Computed values

* AlZr₃C₂ MAX phase(0001) surface (P6₃/mmc): r²SCAN surface energy 1.91 J/m²
* orthorhombic MoGdB₄(110) surface (Pbam): r²SCAN surface energy 2.63 J/m²
* hexagonal AlPdMg(101̄3) surface (P6₃/mmc): r²SCAN surface energy 1.10 J/m²
* Li4Ag4In (I4/mmm), (110) surface: r²SCAN surface energy 0.81 J/m²
* monoclinic NiNb₂Si₂(311) surface (C2/m), no spin: r²SCAN surface energy 2.49 J/m²
* hexagonal ZnIr(101̄1) surface (P6̄m2): r²SCAN surface energy 2.07 J/m²
* tetragonal Zn₁₂Mg₃SiTe₁₆(100) surface (I4̄m2): r²SCAN surface energy 0.28 J/m²
* monoclinic magnesium chromate(VI) (MgCrO₄) (C2/m), (110) face, another cut, no spin: r²SCAN surface energy 0.42 J/m²
* ZnGaSnBi3 (Imm2), (001) surface: r2SCAN+rVV10 surface energy 0.44 J/m²
* Cu4Se5S (Pmmn), (100) surface: r²SCAN surface energy 0.28 J/m²
* tetragonal SnBeAg₂Te₄(112) surface (I4̄): r²SCAN (remark: may be polar) surface energy 0.38 J/m²
* tetragonal CdNa₂GeS₄(301) surface (I4̄): r²SCAN surface energy 0.43 J/m²
* rhombohedral HgTi₁₁B₂₄(101̄1) surface (R3̄m): r²SCAN surface energy 2.59 J/m²
* orthorhombic CdMg₂Te₃(110) surface (Cmc2₁): r²SCAN surface energy 0.30 J/m²
* orthorhombic Ti₃HfN(011) surface (Pmn2₁): r²SCAN surface energy 2.37 J/m²
* HgMoO4 (I41/a), (123) surface: r²SCAN surface energy 0.39 J/m²
* orthorhombic HfSc₄N₅(105) surface (Immm): GGA-PBEsol surface energy 1.46 J/m²
* HfZr4N (C2/c), (301) surface: r²SCAN surface energy 1.97 J/m²
* orthorhombic BiSc₂Te(010) surface (Pbcm): GGA-PBEsol surface energy 0.81 J/m²
* Mn5Fe5Si6 (Amm2), (110) surface, no spin: r²SCAN surface energy 2.42 J/m²
* trigonal GaCu₂Sc₃(011̄4) surface (P3̄m1): r2SCAN+rVV10 surface energy 1.58 J/m²
* triclinic Sn₂Hg₃Ag₄Se₉(011̄) surface (P1): r2SCAN+rVV10 surface energy 0.37 J/m²
* NiAs-type vanadium monophosphide(101̄1) surface: GGA-PBEsol surface energy 2.35 J/m²
* AgMg2InSe4 (Cm), (31-3) surface: r²SCAN surface energy 0.44 J/m²
* Sb2OS2 (P-1), (30-2) surface: r2SCAN+rVV10 surface energy 0.30 J/m²
* tetragonal Al₂Ba₄NaB₈O₁₈Br₃(100) surface (P4₂nm): r²SCAN surface energy 0.84 J/m²
* tetragonal CoUAs₂(103) surface (P4/nmm): r²SCAN surface energy 1.21 J/m²
* cubic Pt₇Pd(331) surface (Fm3̄m): r²SCAN surface energy 1.92 J/m²
* tetragonal Be₇CdMg₈Te₁₆(100) surface (I4̄): r²SCAN surface energy 0.37 J/m²
* orthorhombic HfAsS(010) surface (Immm): r2SCAN+rVV10 surface energy 0.98 J/m²
* Nb2O3 (C2/c), (31-1) surface: r²SCAN surface energy 1.60 J/m²
* orthorhombic VMnCuO₄(010) surface (Cmcm): r2SCAN+U+rVV10 surface energy 0.76 J/m²